First-principles data

Q: What does r²SCAN give for B substituting for Si at the metastable form of the coincidence interface of Si-terminated NiSi2(111) with N-terminated TiN(111) (areal solute density 1/0.88 nm⁻², commensurate 7:12 surface cells, θ = 10.9°, ε(TiN) = -2.8%, -2.8%) (remark: not checked against measurements; an idealized interface, with no sites tried inside the TiN; the clean interface may be only metastable; the fracture surfaces are metastable; the conductor would break within itself first)?
A: The E_seg at the TiN fracture surface vs. a bulk NiSi₂ substitutional site (negative = bound) is -2.30 eV.